DFT results

monoclinic CaO7Ti2Zr in C2, monoclinic, neutral Vac_O (site 4 of 4), 33-atom cell, chemical potentials of the pure elements / r2SCAN+D3(BJ) / formation energy 6.27 eV
cubic Br6Fr2KY in Fm-3m, cubic, neutral K_Fr, 40-atom cell, chemical potentials of the pure elements / r²SCAN / formation energy 0.57 eV
tetragonal PPd8Zn2 in P4/mmm, tetragonal, neutral Pd_Zn, 44-atom cell, chemical potentials of the pure elements / GAM (remark: doubtful: it includes the strain energy of another functional's geometry) / formation energy 1.16 eV
trigonal CdHg5Te6 in P3m1, trigonal, neutral Vac_Hg (site 1 of 5), 36-atom cell, chemical potentials of the pure elements / r2SCAN+D3(BJ)-ATM+SOC (remark: doubtful: it includes the strain energy of another functional's geometry) / formation energy 1.61 eV
trigonal GaGeInTe3 in P3m1, trigonal, neutral Te_i, 24-atom cell, chemical potentials of the pure elements / SevenNet-l3i5 (machine-learned potential) / formation energy 1.71 eV
tetragonal MoNb5Sn2 in P-4m2, tetragonal, neutral Vac_Nb (site 1 of 2), 32-atom cell, chemical potentials of the pure elements / SG4 (remark: doubtful: it includes the strain energy of another functional's geometry) / formation energy 3.05 eV
K2BeGeTe4 in I-4, neutral Ge vacancy, 32-atom cell, from the pure elements / vdW-DF-cx (remark: doubtful: it includes the strain energy of another functional's geometry) / formation energy 1.67 eV
triclinic ordered PbS0.75Se0.25 in P-1, triclinic, neutral Se_S (site 2 of 4), 32-atom cell, chemical potentials of the pure elements / HSE (remark: doubtful: it includes the strain energy of another functional's geometry) / formation energy -0.09 eV
orthorhombic HfO8TiW2 in Cmm2, orthorhombic, neutral Vac_O (site 3 of 4), 24-atom cell, chemical potentials of the pure elements / GGA-PBEsol / formation energy 5.73 eV
monoclinic C5NbTa3Ti in Cm, monoclinic, neutral Vac_C (next to 1 Nb and 5 Ta), 30-atom cell, chemical potentials of the pure elements / GGA-PBEsol / formation energy 0.44 eV
Sr3Bi2S4Te2 in R-3m, neutral Bi-on-Te antisite, 33-atom cell, from the pure elements / MACE-MPA-0+D3(BJ) (machine-learned potential) / formation energy 0.96 eV
tetragonal HfInIr2 in I4/mmm, tetragonal, neutral Vac_Hf, 32-atom cell, chemical potentials of the pure elements / GGA-PBEsol / formation energy 4.78 eV
triclinic InNi2Sn4Y4 in P-1, triclinic, neutral Vac_Y (16-fold site), 33-atom cell, chemical potentials of the pure elements / HSE (remark: doubtful: it includes the strain energy of another functional's geometry) / formation energy 3.47 eV
PuO in R-3m, neutral Pu interstitial, 28-atom cell, Pu-rich / PET-OMat-S (machine-learned potential) (remark: doubtful) / formation energy 4.78 eV
tetragonal AgCu2Pd3 in P4/mmm, tetragonal, neutral Vac_Ag, 24-atom cell, chemical potentials of the pure elements / r2SCAN+SOC / formation energy 1.68 eV
TiPt3Si6 in P3m1, neutral Si vacancy (site 5 of 6), 30-atom cell, from the pure elements / HSE (remark: doubtful: it includes the strain energy of another functional's geometry) / formation energy 1.16 eV
orthorhombic ordered AlAs0.75Sb0.25 in I212121, orthorhombic, neutral Vac_Sb, 32-atom cell, chemical potentials of the pure elements / GGA-PBEsol / formation energy 3.13 eV
orthorhombic Al2In5N2P5 in Imm2, orthorhombic, neutral P_N (next to 2 Al and 2 In), 28-atom cell, chemical potentials of the pure elements / r²SCAN / formation energy -0.74 eV
triclinic AuCuNi3Sn2 in P1, triclinic, neutral Sn_Au, 35-atom cell, chemical potentials of the pure elements / HSE (remark: doubtful: it includes the strain energy of another functional's geometry) / formation energy -0.61 eV
tetragonal MoNb14Rh in P4/mmm, tetragonal, neutral Vac_Nb (site 1 of 5), 32-atom cell, chemical potentials of the pure elements / HSE (remark: doubtful: it includes the strain energy of another functional's geometry) / formation energy 3.44 eV
orthorhombic S6Se2VW3 in Imm2, orthorhombic, neutral Se_W (next to 6 S), 24-atom cell, chemical potentials of the pure elements / TM (remark: doubtful: it includes the strain energy of another functional's geometry) / formation energy 4.70 eV
monoclinic As3Ga2In5P4 in Cm, monoclinic, neutral Vac_In (site 2 of 5), 42-atom cell, chemical potentials of the pure elements / GGA-PBEsol (remark: doubtful) / formation energy 3.30 eV
Sc6RuP2 in P31m, neutral Ru-on-P antisite, 27-atom cell, from the pure elements / r2SCAN+D3(BJ)-ATM / formation energy 2.48 eV
cubic Pt7Sc in Fm-3m, cubic, neutral Vac_Pt (next to 12 Pt), supercell size: 32 atoms, chemical potential limit: Sc-rich / r2SCAN+SOC / formation energy 1.01 eV
trigonal HgMgS3Zn in P3m1, trigonal, neutral Mg_i, 48-atom cell, chemical potentials of the pure elements / HSE (remark: doubtful: it includes the strain energy of another functional's geometry) / formation energy 0.60 eV
orthorhombic AuCu5Zn2 in Pbam, orthorhombic, neutral Vac_Cu (site 2 of 3), 32-atom cell, chemical potentials of the pure elements / PET-OMat-S (machine-learned potential) / formation energy 0.81 eV
trigonal ordered MoS0.5Te1.5 in P3m1, trigonal, neutral O_i, 24-atom cell, chemical potentials of the pure elements / MS-B86bl (remark: doubtful: it includes the strain energy of another functional's geometry) / formation energy 0.81 eV
rhombohedral P3SSe4Y8 in R-3m, rhombohedral, neutral P_i, 32-atom cell, chemical potentials of the pure elements / GGA-PBEsol / formation energy 2.42 eV
hexagonal HfScZr6 in P-6m2, hexagonal, neutral Vac_Zr (site 2 of 2), 24-atom cell, chemical potentials of the pure elements / GGA-PBEsol / formation energy 2.44 eV
hexagonal BeO in P63/m, hexagonal, neutral He_i, supercell size: 36 atoms, chemical potential limit: Be-rich / mBEEF / formation energy 0.39 eV
SbBrCl3 in P1, neutral Cl vacancy (site 4 of 6), 30-atom cell, from the pure elements / rVV10 / formation energy 1.11 eV
monoclinic BiLa2O5 in C2, monoclinic, neutral O_i, 32-atom cell, chemical potentials of the pure elements / SevenNet-0 (machine-learned potential) / formation energy -0.58 eV